Task: estimate the r2SCAN+rVV10 result for Sn<sub>2</sub>PtS<sub>3</sub>Se<sub>3</sub> [#8] (at 3 GPa).
Answer: lowest zone-centre optic mode frequency (negative when imaginary) 59.67 1/cm

Q: What does HSEsol give for Ta4WRe [P4/mmm]?
A: The lowest zone-centre optic mode frequency (negative when imaginary) is 77.20 1/cm.

Task: estimate the GGA-PBEsol result for Cu<sub>3</sub>AsS<sub>4</sub> [#215] (+3% (111) biaxial strain, out-of-plane dimension fixed).
Answer: lowest zone-centre optic mode frequency (negative when imaginary) 82.15 1/cm

Task: estimate the r2SCAN meta-GGA result for Mg<sub>2</sub>Bi<sub>2</sub>S<sub>4</sub>BrCl [#8].
Answer: lowest zone-centre optic mode frequency (negative when imaginary) 37.95 1/cm, average high-frequency dielectric constant 6.175 and isotropically averaged refractive index n(λ → ∞) 2.485

Task: estimate the GGA-PBEsol result for CdGaAlSSe<sub>3</sub> [#1] (biaxially strained by -2% in the (001) plane).
Answer: lowest zone-centre optic mode frequency (negative when imaginary) 64.35 1/cm

Q: What does PET-OMAD-S (machine-learned potential) give for ScZrW<sub>4</sub> [#216]?
A: The lowest zone-centre optic mode frequency (negative when imaginary) is 140.2 1/cm.

Task: estimate the SevenNet-0 (machine-learned potential) result for Zr<sub>2</sub>Co<sub>2</sub>FeNi [#12] (constrained to the Zr<sub>2</sub>Co<sub>2</sub>NiPd lattice).
Answer: lowest zone-centre optic mode frequency (negative when imaginary) 74.55 1/cm

Task: estimate the GGA-PBEsol result for Mg<sub>2</sub>ZnSi [#38].
Answer: lowest zone-centre optic mode frequency (negative when imaginary) 142.0 1/cm, e-ph coupling constant 0.313 and electronic mean free path ℓ at 300 K 15.99 nm